formula & symmetry & system & functional & remark & result \\
\hline
amorphous oxide of Ga and Zn in the atomic ratio 1:1 & - & O atom (bonded to 1 Ga and 2 Zn; 2.83 Å from the defect) at interstitial H (charge -1; as H on metal; nearest metals Zn at 1.6 Å, Zn at 1.8 Å, Ga at 3.1 Å, Ga at 3.1 Å and Zn at 3.3 Å) & r2SCAN meta-GGA & not checked against measurements; a learned potential made the glass; usually not the lowest form at this charge; without the cell's charged background, about 0.2 eV higher per unit of positive charge; with the core hole its sign may differ & O 1s binding energy shift in the initial-state approximation, relative to the O mean in the pristine film -0.73 eV; initial-state contribution to the O 1s binding energy shift, referenced to the same atom with no defect present -0.17 eV \\
Al2SbAs & P-4m2 & La on Al's site, an ordered alloy & r2SCAN+rVV10 & this charge state isn't settled & shortest La–As bond length, q = +1 2.83 Å; lanthanum displacement from the lattice site in the +1 charge state 1.08 Å \\
Sr-site-substituted SrZrO$_3$ in the perovskite structure (1 Cd per 8 f.u.) & - & stress-free, space group Pm, pseudocubic axes a ≤ b ≤ c & r2SCAN+rVV10 & this method missed its lab check; the cell is polar, so this may be a frozen ferroelectric's response & soft-mode frequency along the a axis 193 1/cm; soft-mode frequency along the b axis 70 1/cm; soft-mode frequency (E ∥ c) 148 1/cm; fraction of the a-axis ionic permittivity due to the soft mode 0.20; soft-mode fraction of the ionic dielectric constant along b 0.10; relative contribution of the soft mode to the lattice dielectric constant along c 0.13 \\
amorphous 3:1:2 indium-gallium-zinc oxide & - & O atom (bonded to 4 In; 2.68 Å from the defect) at an O vacancy (charge +2; the missing O was bonded to 2 In, 1 Ga and 1 Zn; nearest metals In at 2.0 Å, Ga at 2.1 Å, In at 2.6 Å, Zn at 2.8 Å and Zn at 3.2 Å) & HSE06 on r2SCAN geometries & such values missed their lab check; a learned potential made the glass; includes a lasting rearrangement of the glass & nuclear quadrupole coupling constant C_Q of ¹⁷O 4.39 MHz \\
amorphous oxide of In and Ga in the atomic ratio 1:5 & - & Ga atom (bonded to 4 O; 2.82 Å from the defect) at interstitial H (charge -1; as a hydroxyl; nearest metals Ga at 2.3 Å, Ga at 2.8 Å, Ga at 2.8 Å, Ga at 2.8 Å and Ga at 3.2 Å) & HSE06 on r2SCAN geometries & such values missed their lab check; a learned potential made the glass; the structure isn't a minimum in HSE06; metals trap two of the electrons, and in HSE06 such forms are almost never as stable as charge +1; the sign means little, as η is near 1 & C_Q(⁷¹Ga) -14.8 MHz \\
amorphous Hf$_{0.5}$Zr$_{0.5}$O$_2$/amorphous SiO$_2$ heterostructure & - & Zr atom (bonded to 6 O at 1.92 to 2.25 Å; 2.2 Å from the defect's centre; 4.7 Å into the amorphous Hf0.5Zr0.5O2 from the other interface) at an O vacancy (charge +2; 5.6 Å into the amorphous Hf0.5Zr0.5O2 from the interface) in a stack & HSE06 ΔSCF & atoms' shifts narrowly missed their lab check; one small model of the interface; includes a wider rearrangement of the stack & defect-induced shift in the Zr 3d binding energy of the same atom 0.51 eV \\
gas-phase formation of NbBr$_4$Cl and BBrCl$_2$ from NbBr$_5$ and BCl$_3$ via ligand exchange & - & - & ωB97X-D3(BJ) & - & ΔS$_{rxn}$ at 298 K and 1 bar 16.6 J/(mol K); zero-point energy correction to the reaction enthalpy -0.2 kJ/mol \\
amorphous Ga-Zn oxide (Ga:Zn = 2:1) & - & Ga atom (neighbours O at 1.85, 1.86, 1.90 and 1.92 Å; nearest metal Ga at 2.87 Å; 1.82 Å from the defect) at an O vacancy (charge +2; the missing O was bonded to 2 Ga and 1 Zn; nearest metals Ga at 1.8 Å, Zn at 2.3 Å, Ga at 2.4 Å, Ga at 3.1 Å and Ga at 3.1 Å) & r2SCAN meta-GGA & not checked against measurements; a learned potential made the glass; without the cell's charged background, about 0.2 eV higher per unit of positive charge; with the core hole its sign may differ & Ga 1s binding energy shift in the initial-state approximation, relative to the Ga mean in the pristine film 0.89 eV; initial-state contribution to the Ga 1s binding energy shift, referenced to the same atom with no defect present 0.76 eV \\
one S atom + pristine 1L-WSe$_2$ (1H phase, no substrate) & - & at the transition state for passing through & r2SCAN+rVV10 & bonds of the sheet break open; the guest pulls one of the sheet's atoms from its place; within the noise & 3rd highest harmonic vibrational frequency of the guest (sheet fixed) 38 1/cm \\
HfAl$_2$O$_5$ with an amorphous structure & - & reaction Hf-O + HCl → Hf-Cl + H-O of one molecule with one Hf-O bond, at one 2.07 Å bond picked as typical, with the attacked Hf bonded to 7 O, and the leaving O to 1 Al and 2 Hf at angles of 109° and 114° to the bond & r2SCAN+rVV10 & this method missed its lab check on reaction energies; a learned potential made the glass; other bonds change too; the search is unsure in glasses with a metal; the molecule falls apart with no barrier; the attacked bond doesn't fully break & reaction Gibbs energy at 25 °C and 1 bar partial pressure of each gas 2.38 eV; reaction Gibbs energy at 400 °C and 1 bar partial pressure of each gas 3.00 eV; reaction Gibbs energy at 900 °C and 1 bar partial pressure of each gas 3.79 eV \\
gas-phase formation of SiH$_2$F$_2$ and BH$_2$F from SiHF$_3$ and BH$_3$ via ligand exchange & - & - & PW6B95-D3(BJ)//ωB97X-D3(BJ) & not checked against measurements & enthalpy change of the reaction at 298 K 4.7 kJ/mol \\
LaAlO$_3$ with an amorphous structure & - & reaction Al-O + H2 → Al-H + H-O of one molecule with one Al-O bond, at one 1.81 Å bond picked as typical, with the attacked Al bonded to 5 O, and the leaving O to 2 Al and 1 La at angles of 114° and 125° to the bond & r2SCAN+rVV10 & barely checked against measurements; a learned potential made the glass; other bonds change too; probably about 0.2 eV too low, to judge by coupled cluster on molecules; the search is unsure in glasses with a metal; the attacked bond doesn't fully break & transition-state energy relative to the gas-phase molecule and pristine glass 2.46 eV \\
β-Si3N4(0001) with 6.0 NH2 and 6.0 NH per nm² & - & reaction N-Ta(NMe2)4* + N2H4 → N-Ta(NMe2)3(NHNH2)* + HNMe2 (co-reactant's ligand exchange; following N-H* + Ta(NMe2)5 → N-Ta(NMe2)4* + HNMe2; the grafted Ta is bonded to one NH of the surface), 1.50 nm² cell & r2SCAN+rVV10 & - & E$_{HOMO}$ (slab, vs. vacuum, after reaction, any gas product removed) -4.01 eV; slab LUMO energy relative to vacuum after the reaction step (any gaseous product removed) -0.96 eV; difference in surface-normal dipole per cell, reacted surface without any gaseous product minus the step's starting surface (positive towards the vacuum) 0.37 e Å \\
SiMe3(NMe2) adsorbed on AlN(10-10), with one F on each top Al and one H on each top N & - & coverage 1.08 per nm², intact & HSE06-D3//r2SCAN+rVV10 & not checked against measurements & adsorption energy (negative if bound) -0.70 eV \\
aqueous oxidation of the Ge-Ge bond of Ge(OH)2-Ge on an edge of a ten-atom cage cut from germanium and capped with H, as on a (100) face (a cluster model of germanium) by peracetic acid & - & 3 further explicit waters, etchant at 1 mol/L, multistep oxidation & LC-ωPBE-D3(BJ)/SMD//B3LYP-D4 & this method missed its lab check; the change with temperature is unreliable; B3LYP-D4 and ωB97M-V disagree, so the saddle may be misplaced; ωB97M-V's barriers for Ge and SiGe are far above those from measured etch rates & log10(k$_{Eyring}$/s⁻¹) per bond at 80 °C with 1 mol/L etchant -7.4 \\
silicon-germanium bond oxidation by an aqueous etchant of H$_2$O$_2$ plus NH$_3$ in the Si(OH)$_3$-GeH$_3$ cluster used to model SiGe & - & 3 further explicit waters, etchant at 1 mol/L, its parts already together, multistep oxidation & ωB97M-V/SMD//B3LYP-D4 & this method missed its lab check & Gibbs free energy of the reactant complex relative to the separated reactants at 25 °C 19.6 kJ/mol; activation free energy from the separated reactants to the first transition state (Si–O bond formation) at 25 °C 48.8 kJ/mol; G(adduct intermediate) − G(separated reactants) at 25 °C 35.3 kJ/mol; G$_{rel}$ of TS2 (Ge–O formation, Si–Ge and O–O scission, H-transfer, 25 °C, zero at isolated reactants) 55.5 kJ/mol; G$_{rel}$ of the product complex (25 °C, reference: infinitely separated reactants) -445.4 kJ/mol \\
diamond cubic elemental silicon & Fd$\bar{3}$m & Zn$_{\mathrm{Si}}$-Ge$_{\mathrm{Si}}$ complex, net spin 2 μB at charge 0 and 1 μB at charge -1 & DD-r2SCAN & the spin is unsure; such values missed their lab check & effective mode energy in charge state 0, one-dimensional 0/-1 configuration coordinate 23 meV; structural relaxation energy of the q = -1 state from the atomic positions of the q = 0 state 0.11 eV; Huang–Rhys S of the final charge state -1 after a vertical transition at the geometry of charge state 0 4.2; effective mode energy in charge state -1, one-dimensional 0/-1 configuration coordinate 26 meV; full width at half maximum of the emission band at 0 K for electron capture at charge 0 0.10 eV \\
second transition state in the aqueous cleavage of the Si-C bond of Si(OH)3-CH2F (a cluster model of a low-k film, as made or after a plasma) by OH⁻ & - & 3 further explicit waters, etchant at 1 mol/L, associative path; at this point: Si-C breaks and H transfer & ωB97M-V/SMD//B3LYP-D4 & - & Wiberg bond index of the Si–C bond to the leaving group 0.18; IAO charge on the central Si atom 1.88 e; net atomic charge of the leaving C from IAO population analysis -0.54 e \\
Si(OH)F$_2$–OSiH$_3$ + H2O (aqueous Si–O cleavage, SiO$_2$ cluster model) & - & 4 further explicit waters, in pure water, associative path & ωB97M-V/SMD//B3LYP-D4 & this method missed its lab check & G(INT3, adduct) − G(separated reactants) at 25 °C 40.2 kJ/mol; G$_{rel}$ of the product complex (25 °C, reference: infinitely separated reactants) 20.9 kJ/mol \\
hexagonal tungsten monocarbide & P$\bar{6}$m2 & freestanding 1.28-nm-thick (0001)-oriented thin film, 9 atomic layers, both faces W-terminated, with 6.8 Cl atoms/nm² adsorbed in an ordered layer on the top face & RPBE on rescaled r2SCAN geometries & - & density of states at the Fermi energy per conductor atom 0.261 states/(eV atom) \\
reaction Mo((CH$_3$)$_3$CN)2Cl$_2$* → Mo((CH$_3$)$_3$CN)Cl$_2$* + (CH$_3$)$_3$CN* on Mo(110) precovered with 6.8 Cl per nm² & - & 1.75 nm² cell & rev-vdW-DF2 & this method missed its lab check on clean surfaces' barriers; a ligand has nearly left the adsorbed molecule & activation energy from the adsorbed reactant 0.73 eV \\
amorphous InGaZnO$_4$ with an areal OH density of 6.9 groups/nm² & - & reaction O-TiCl3* + H2O → O-TiCl2(OH)* + HCl (co-reactant's ligand exchange; following O-H* + TiCl4 → O-TiCl3* + HCl; the grafted Ti is bonded to one O and one OH of the surface), 1.16 nm² cell & RPBE//r2SCAN+rVV10 & r2SCAN+rVV10 missed its lab check on barriers; one patch of a glass that a learned potential made & E$_a$, largest rise from a local minimum to a saddle point 0.54 eV; relative energy of the transition state (zero = separated reactants) 0.55 eV; reverse activation energy, taken as the largest rise from a minimum to a saddle point 0.38 eV \\
TiB2 & P6/mmm & Zn on B's site, rich limits set by the pure elements or spontaneous vacancies, ignoring other compounds & r2SCAN meta-GGA & not checked against measurements; may not be converged with the cell's size & defect formation energy of dissolved Zn, Ti-rich chemical potentials, bulk Zn reference 2.38 eV; defect formation energy of dissolved Zn, B-rich chemical potentials, bulk Zn reference 4.06 eV \\
net reaction Ti(C$_6$H$_6$)$_2$ (gas) + 2 SiHCl$_3$ (gas) ⟶ TiSi (solid) + 2 C$_6$H$_6$ (gas) + SiCl$_4$ (gas) + 2 HCl (gas) & - & - & ωB97M(2) with measured sublimation enthalpies and rev-vdW-DF2's formation energy of the solid & the same calculation in ωB97M-V missed its lab check & heat of reaction at 298 K (ΔH) -0.12 eV \\
extra O atom at an interstitial site near the amorphous Al$_2$O$_3$/amorphous InGa$_3$Zn$_2$O$_8$ interface & - & 3.6 Å into the amorphous Al2O3 from interface 1, bonded to 1 Al + 1 O at charge +1, bonded to 4 Al at charge -2 & r2SCAN meta-GGA & one site in one model; shallow levels aren't counted & stable charge state at the a-InGa$_3$Zn$_2$O$_8$ VBM 1 e; stable charge state at the CBM of amorphous InGa$_3$Zn$_2$O$_8$ -2 e \\
tetragonal zirconium trialuminide & I4/mmm & cleavage fracture on (001) planes, D023 structure, cut between atomic planes 2.14 Å apart, with 1 Al per cell outermost on one side and 2 Al per cell on the other & RPBE on rescaled r2SCAN geometries & not checked against measurements; may be of another magnetic state & ideal work of separation to form two surfaces relaxed with (1×1) periodicity 2.93 J/m²; rigid W$_{sep}$ (both faces together, unrelaxed) 2.98 J/m²; ideal cleavage strength (rigid separation, estimated at the opening where the r2SCAN stress peaks) 18.8 GPa \\
aqueous conversion of [Co(C6H8N3O2)(H2O)3]⁺ (octahedral, quartet, ligand bound by 1 amine N, 1 carboxyl O and 1 ring N, protonated at ring N) to [Co(C6H8N3O2)(H2O)4]⁺ (octahedral, quartet, ligand bound by 1 amine N and 1 ring N, protonated at ring N) & - & balanced by liquid water; ligand, in any protonation state: L-histidinate & ωB97M-V/SMD//B3LYP-D4 with no outer waters & not checked against measurements & standard Gibbs free energy change at 25 °C 22.2 kJ/mol \\
trimethylsilylated amorphous SiO$_2$ (2.1 OSi(CH3)3 nm⁻², 2.1 OH nm⁻²) & - & etch step (*O)3Si(OSi(CH3)3) + HF(g) + HF(g) → (*O)3SiF + HF(g) + Si(CH3)3(OH)(g) (HF replacing OSi(CH3)3, with a second HF as the proton's relay), at the Si that starts bonded to O at 1.59, O at 1.61, O at 1.65 and O at 1.65 Å, whose 1.59 Å bond breaks, 1.45 nm² cell & r2SCAN+rVV10 & one patch of a glass that a learned potential made; one site of one small amorphous model & lower limit on the imaginary-mode frequency ν$_i$ at the saddle point 326 1/cm \\
amorphous 2:3:1 indium-gallium-zinc oxide & - & Ga atom (with a share of the trapped electrons; neighbours O at 1.91, 1.93 and 1.98 Å; nearest metal Zn at 2.46 Å; 1.99 Å from the defect) at an O vacancy holding one H (charge -1; as H on metal; the missing O was bonded to 1 In, 2 Ga and 1 Zn; nearest metals Zn at 1.6 Å, Ga at 2.0 Å, Ga at 2.1 Å, In at 2.5 Å and Ga at 2.9 Å) & r2SCAN ΔSCF & not checked against measurements; a learned potential made the glass; it may ionize in a larger cell; metals trap two of the electrons, and in HSE06 such forms are almost never as stable as charge +1; without the cell's charged background, about 0.2 eV higher per unit of positive charge & ΔE$_B$(Ga 2p) with respect to the pristine-film Ga average -0.82 eV \\
cubic indium monophosphide & F$\bar{4}$3m & P PKA, bonded to 4 In, 144-atom cell at 0 K, kicked along [-0.2 -1 -0.57], 29° from pointing at a bonded neighbour, on a line that passes 1.2 Å from the In atom 2.2 Å ahead, one trajectory after a recoil of 14.3 eV & HSE06 on r2SCAN geometries & not checked against measurements & stored energy E$_{stored}$ of the displacement damage after structural relaxation 5.45 eV \\
the third transition state in the aqueous cleavage of the Ge-N bond of Ge(OH)3-NHGeH3 (a cluster model of germanium oxynitride) by H2O2 (keeping its O-O bond) & - & 3 further explicit waters, etchant at 1 mol/L, associative path; at this point: Ge-O breaks & B3LYP-D4/C-PCM & - & internuclear distance of the scissile Ge–N bond to the leaving group 2.000 Å; imag. freq. (abs. value) 72 1/cm \\
Ag_Ti in TiSi$_2$(131) (C54 phase, Si/Ti termination, site depth 0.6 Å) & - & axes a < b < c & r2SCAN+rVV10 on rescaled rev-vdW-DF2 geometries & the same calculation in rev-vdW-DF2 missed its lab check on pure metals & substitution energy E$_{sub}$ (Ag on the Ti site, elemental solid reference states) 2.46 eV; segregation energy ΔE$_{seg}$ referenced to a like site 4.6 Å beneath the surface (negative values favour this site) -0.82 eV \\